First-principles data

crystal; symmetry; case; experiment; theory; remark; result
ordered Hf₀.₅Zr₀.₅N; P6̄m2; -; -; RPBE; doubtful: it includes the strain energy of another functional's geometry; formation energy from the elements -1.49 eV/atom
AlGaO₆Sc₂; R3; -; -; MACE-MPA-0 (machine-learned potential); -; "G_VRH 87.38 GPa; E_VRH 224.7 GPa; elastic tensor component C11 336.1 GPa; elastic tensor component C12 156.0 GPa; elastic tensor component C13 97.02 GPa; elastic tensor component C33 240.9 GPa"
(112̄0)-oriented α-GaLiO₂ surface; -; slab thickness = 7.3 Å; -; MACE-MPA-0 (machine-learned potential); -; surface energy γ 1.45 J m⁻²
Co₅O₈Zn; F4̄3m; -; -; GGA-PBEsol; -; maximum site-projected spin moment 2.258 μB
HfO₈Ti₂Zr; I4̄; -; -; GGA-PBE; -; "ρ_calc 6.243 g/cm^3; average nearest-neighbour interatomic distance 1.904 Å; unit-cell edge length a 4.986 Å; unit-cell parameter c 10.56 Å; average distance from Ti to its 4 nearest neighbors 1.855 Å"
C₃Si₅; P4̄3m; -; -; non-SCC DFTB+LJ (tight binding); -; volume per atom 16.1 A^3/atom
Pb₆S₅Se; P3̄m1; -; -; GGA-PBEsol; -; "unit-cell edge length a 4.189 Å; unit-cell parameter c 20.54 Å; ρ_calc 7.885 g/cm^3; average nearest-neighbour interatomic distance 2.956 Å; separation of the closest pair of atoms 2.948 Å"
(112̄0)-oriented Al₆Ni surface; R3̄m; slab thickness = 7.0 Å; -; GGA-PBEsol; -; vacuum work function 4.19 eV
(0001)-oriented Bi₈PdPt₃ surface; R3̄; slab thickness = 7.8 Å; -; GGA-PBE; -; "average nearest-neighbour interatomic distance 2.774 Å; slab thickness d between the centres of the outermost atoms 6.321 Å; separation of the closest pair of atoms 2.749 Å"
CeCu₂GeSi; I4mm; -; -; r²SCAN; doubtful; "electronic DOS in a window of about ±0.2 eV centered on the Fermi energy 0.381 states/eV per atom; spin polarization near EF 40.30 %"
(1 0 1)-oriented C16 NiZr₂ surface; I4/mcm; slab thickness = 4.1 Å; -; r²SCAN; -; vacuum work function 3.57 eV
(112̄0)-oriented Cd₃Se₂Te surface; P3m1; slab thickness = 8.8 Å; -; GGA-PBEsol; -; ionization potential 5.53 eV
LaB4C2; Amm2; neutral La vacancy, 28-atom cell; -; GGA-PBE; -; "avg. 1NN radial relaxation around the defect (+ outward, − inward) -0.016 Å; max. displacement of host atoms 0.089 Å"
(0 0 1)-oriented MgO surface; -; slab thickness = 12.8 Å; surface energy 1.2 J/m² (rock-salt, (001) face); PW91; doubtful: it includes the strain energy of another functional's geometry; surface energy γ 0.90 J m⁻²
As₂MoNb; P3̄m1; neutral As vacancy (V_{As}) (site 2 of 2), 32-site supercell, all Δμ = 0 relative to the elemental phases; -; GGA-PBE; doubtful: it includes the strain energy of another functional's geometry; E_f 2.87 eV
ordered Mg₀.₃₇₅Zn₀.₆₂₅O; Amm2; Ni dopant on a Zn site (Ni_{Zn}) (site 1 of 3), x_Ni = 10%; -; LDA; -; "unit-cell edge length a 3.217 Å; unit-cell parameter b 12.79 Å; unit-cell parameter c 8.883 Å; avg. dopant–NN distance (4 neighbors) 1.926 Å; atomic volume change ΔΩ/Ω0 -0.307 %"
AsMn₂; -; (100) surface slab, roughly 7 Å in thickness, outermost Mn sites occupied by Cu; -; GGA-PBEsol; -; "average nearest-neighbour interatomic distance 2.405 Å; distance between the outermost atomic planes 5.573 Å; minimum distance d_min from a substitution site to any atom in the rest of the slab 2.438 Å"
F₆GeK₂; P3̄; neutral F interstitial (Fᵢ), 27-site supercell, all Δμ = 0 relative to the elemental phases; -; SevenNet-0+D3(BJ) (machine-learned potential); -; E_f 0.80 eV
Al₆Co; Immm; -; -; MEAM (force field); -; volume per atom 15.1 A^3/atom
wurtzite AlN; P63mc; (11-20) surface, 7.8 Å film; AlN (P63mc): ionisation energy 9.5 eV (air-exposed epitaxial film, unchanged after sputter and anneal, synchrotron ARUPS); GGA-PBE; -; ionization potential 5.65 eV
ordered Hf₀.₅Zr₀.₅Si; P2₁/m; -; -; GGA-PBE; -; "unit-cell edge length a 5.284 Å; unit-cell parameter b 3.797 Å; unit-cell parameter c 6.957 Å; ρ_calc 7.753 g/cm^3; average nearest-neighbour interatomic distance 2.600 Å; ∠(a, c) of the conventional cell 90.18 °"
LaSbTe; P4/nmm; (100) surface, 8.8 Å film; -; LDA; -; electron affinity (EA) 4.50 eV
CdZnTe2; Pmn21; (100) surface, 4.5 Å film; -; GGA-PBE; -; electron affinity (EA) 3.22 eV
1T-SSeSn; -; neutral Sn interstitial (Snᵢ), referenced to the elemental phases, 27 atoms per supercell, biaxial ε∥ = +0.8% in (0001); -; PET-OMat-S+D3(BJ) (machine-learned potential); -; E_f 0.61 eV
Ba2ZrTiO6; P4mm; neutral O vacancy (next to 1 Ti), 30-atom cell, from the pure elements; -; GGA-PBEsol; -; E_f 5.59 eV
ordered Mg₀.₅Zn₀.₅I₂; P2/m; nanosheet, layer count 2; -; r2SCAN+D3(BJ); -; "average nearest-neighbour interatomic distance 2.866 Å; distance between the outermost atomic planes 10.15 Å; average interlayer spacing 6.825 Å"
α-MgCl2; R-3m; neutral Mg vacancy, under +2% of biaxial strain in the (0001) plane, 36-atom cell; -; LDA; -; "total magnetic moment per cell 2 μB; maximum site-projected spin moment 0.281 μB"
(0 0 1)-oriented Ag surface; -; slab thickness = 12.2 Å; Ag (Fm-3m): mean surface energy 1.1 J/m² (at the melting point); PET-MAD-S 1.6 (machine-learned potential); -; surface energy γ 1.04 J m⁻²
InTe; P6₃/mmc; P dopant on a Te site (P_{Te}), site fraction 1/16; -; PBEsol+D3; doubtful; "total magnetic moment per cell 0.018 μB; maximum site-projected spin moment 0.001 μB"
orthorhombic NiGe; Pnma; (010) surface, 5.2 Å film; -; GGA-PBE; -; electronic DOS in a window of about ±0.4 eV centered on the Fermi energy 0.551 states/eV per atom
PdNi3; P21/m; (010) surface, 7.2 Å film; -; GGA-PBEsol; -; "electronic DOS in a window of about ±0.2 eV centered on the Fermi energy 1.725 states/eV per atom; spin polarization near EF -79.65 %; maximum site-projected spin moment 0.774 μB"
AuAg4In3; P-6m2; -; -; GGA-PBEsol; -; "unit-cell edge length a 3.037 Å; unit-cell parameter c 19.60 Å"